V2Nb3Ta2C7 (R3m), -2% uniaxial strain along [0001]
functional: r²SCAN
mean transverse strain ε_trans: 0.557 %

ScNbC2 (R-3m), +1% biaxial strain in the (0001) plane
functional: GGA-PBEsol
length of lattice vector a: 3.207 Å
unit-cell edge length c: 15.68 Å
density: 5.772 g cm⁻³
average distance from each atom to its closest neighbor: 2.246 Å
min. C–1NN distance: 2.225 Å
longest C bond length in the first coordination shell: 2.309 Å

Na2CaOF2 (P4/mmm), -0.5% biaxial strain in the (001) plane
functional: GGA-PBEsol
calculated band gap Eg: 2.20 eV

YScO3 (yttrium scandate) (P63/mmc), +2.4% biaxial strain in the (10-10) plane
functional: PET-MAD-S 1.6 (machine-learned potential)
strain-induced change in total energy: 10.62 meV/atom
mean in-plane normal stress in the tension-positive convention: 5.209 GPa

ZrReS3Te (P3m1)
functional: DFT-LDA
calculated band gap Eg: 0.00 eV

AgAlSeS (I212121), -3% biaxial strain in the (001) plane, other dimensions held
functional: HSE
calculated minimum vertical band gap: 2.932 eV

Al3B5P8 (Pm)
functional: PBE+D3(BJ)
E_f: -0.04 eV atom⁻¹

ordered Zr0.5Hf0.5O2 (I-4m2)
functional: CHGNet 0.3.0 (machine-learned potential)
volume: 14.5 Å³ per atom